{"formula": "InMg2", "sg": "P-62m", "xc": "r2SCAN meta-GGA", "ΔEf [eV per atom]": -0.13}
{"formula": "ZnIrRhBa", "sg": "R3m", "xc": "r2SCAN meta-GGA", "ΔEf [eV per atom]": -0.31}
{"formula": "ordered ZrBr0.5Cl1.5", "sg": "P-6m2", "xc": "r2SCAN+rVV10", "ΔEf [eV per atom]": -1.90}
{"formula": "KSb2O4H2Te2", "sg": "R-3", "xc": "r2SCAN meta-GGA", "ΔEf [eV per atom]": -1.14}
{"formula": "TcSnF6", "sg": "R-3", "xc": "r2SCAN meta-GGA", "ΔEf [eV per atom]": -2.42}
{"formula": "Rh4Hf3As4", "sg": "Pm", "xc": "r2SCAN meta-GGA", "ΔEf [eV per atom]": -0.89}
{"formula": "aluminum niobate", "sg": "Pnc2", "xc": "r2SCAN meta-GGA", "ΔEf [eV per atom]": -3.05}
{"formula": "In2Mg3S6", "sg": "P3m1", "xc": "r2SCAN+rVV10", "ΔEf [eV per atom]": -1.18}
{"formula": "K2Pu3O14Se2", "sg": "P-1", "xc": "r2SCAN+U", "ΔEf [eV per atom]": -2.19}
{"formula": "ScSrAsH2", "sg": "Cmcm", "xc": "r2SCAN meta-GGA", "ΔEf [eV per atom]": -1.08}
{"formula": "Remeika phase Sn13Ru4La3", "xc": "r2SCAN meta-GGA", "ΔEf [eV per atom]": -0.45}
{"formula": "La4N2Se3", "sg": "Pnma", "xc": "r2SCAN+rVV10", "ΔEf [eV per atom]": -2.16}
{"formula": "AlMgSc3", "sg": "Cmcm", "xc": "r2SCAN meta-GGA", "ΔEf [eV per atom]": -0.23}
{"formula": "Cu4Mg7Ca3", "sg": "C2/m", "xc": "r2SCAN meta-GGA", "ΔEf [eV per atom]": -0.07}
{"formula": "Ru6Zr2C", "sg": "Fm-3m", "xc": "r2SCAN meta-GGA", "ΔEf [eV per atom]": -0.34}
{"formula": "Mn3Ta3C", "sg": "I4_1md", "xc": "r2SCAN meta-GGA", "ΔEf [eV per atom]": -0.32}
{"formula": "MoV2Ge", "sg": "P4_2/mmc", "xc": "r2SCAN meta-GGA", "ΔEf [eV per atom]": -0.35}
{"formula": "Rh9YCa2", "sg": "R-3m", "xc": "r2SCAN meta-GGA", "ΔEf [eV per atom]": -0.39}
{"formula": "Cu2LiAsS4", "sg": "I-42m", "xc": "r2SCAN meta-GGA", "ΔEf [eV per atom]": -0.51}
{"formula": "MnGeBr4", "sg": "C2/m", "xc": "r2SCAN+U+rVV10", "ΔEf [eV per atom]": -0.90}
{"formula": "(NH4)2VF5", "sg": "Pnma", "xc": "r2SCAN+U+rVV10", "ΔEf [eV per atom]": -1.55}
{"formula": "Pt2RhRuLa6", "sg": "R3", "xc": "r2SCAN meta-GGA", "ΔEf [eV per atom]": -0.74}
{"formula": "NpAuSr2S5", "sg": "Cmc2_1", "xc": "r2SCAN meta-GGA", "ΔEf [eV per atom]": -1.68}
{"formula": "AlSeI", "sg": "Pca2_1", "xc": "r2SCAN+rVV10", "ΔEf [eV per atom]": -0.90}
{"formula": "InAgBaF6", "sg": "P312", "xc": "r2SCAN meta-GGA", "ΔEf [eV per atom]": -2.88}
{"formula": "Ag6SrBa12", "sg": "Im-3", "xc": "r2SCAN meta-GGA", "ΔEf [eV per atom]": -0.16}
{"formula": "Pt4MgSr2Sb3", "sg": "P-4m2", "xc": "r2SCAN meta-GGA", "ΔEf [eV per atom]": -0.91}
{"formula": "RuHf2Ge2", "sg": "P4/mbm", "xc": "r2SCAN meta-GGA", "ΔEf [eV per atom]": -0.73}
{"formula": "Lu3NiRh2", "sg": "P4/mmm", "xc": "r2SCAN meta-GGA", "ΔEf [eV per atom]": -0.81}
{"formula": "YRb2F5", "sg": "Pnma", "xc": "r2SCAN meta-GGA", "ΔEf [eV per atom]": -3.75}
{"formula": "Sc3Pt4Al4", "sg": "Immm", "xc": "r2SCAN meta-GGA", "ΔEf [eV per atom]": -1.13}
{"formula": "CuCoTi6", "sg": "I4/mmm", "xc": "r2SCAN meta-GGA", "ΔEf [eV per atom]": -0.09}